1. GaBiIn2S6 (Cm): r2SCAN+D3(BJ) volume 23.9 Å³/atom
2. W2AlC (P63/mmc), -1.5% biaxial strain in the (10-10) plane: optB88-vdW density of states within about 0.2 eV of the Fermi level 0.620 states/eV per atom, energy relative to the unstrained cell 6.795 meV/atom, mean in-plane stress, positive in tension -5.867 GPa
3. tetragonal Zr$_2$MgSi (P4/mmm), fixed MgZr$_2$Ga cell: HSE06 density of states within about 0.2 eV of the Fermi level 0.694 states/eV per atom, mean Fermi velocity 4.215 10⁵ m/s
4. rhombohedral LiAsSe$_2$ (R3m): PBEsol (remark: without LO-TO splitting) highest zone-center phonon frequency 271 cm-1
5. cubic AlCo$_2$Sc (Fm$\bar{3}$m): PBEsol density of states within about 0.2 eV of the Fermi level 0.186 states/eV per atom, mean Fermi velocity 3.335 10⁵ m/s
6. LuNiSiN (P4/nmm): LDA density of states within about 0.2 eV of the Fermi level 0.287 states/eV per atom
7. tetragonal Li$_4$K$_4$Se$_3$S (I4mm): PBEsol mean electron effective mass 0.28 m_e
8. tetragonal AlCaSb (I4/mmm): PBEsol (remark: without LO-TO splitting) highest zone-center phonon frequency 246 cm-1
9. monoclinic Zn$_4$CuAg (C2/m): PBEsol phonon-limited resistivity at 300 K 4.7 μΩ cm
10. ZrTiGe2O8 (I-4): r2SCAN+D3(BJ)-ATM (remark: doubtful: it includes the strain energy of another functional's geometry) energy of mixing from ZrGeO4 and TiGeO4 in the I41/a structure 18.10 meV/atom
11. tetragonal NiPtSi$_2$ (P4mm): PBEsol phonon-limited resistivity at 300 K 15.1 μΩ cm
12. Fe4Ir (I4/m): r²SCAN lattice constant a 6.545 Å, lattice constant c 2.908 Å, density 11.08 g/cm³, mean distance to the nearest neighbour 2.513 Å, shortest distance from Fe to its first shell of neighbours 2.501 Å, longest distance from Fe to its first shell of neighbours 2.981 Å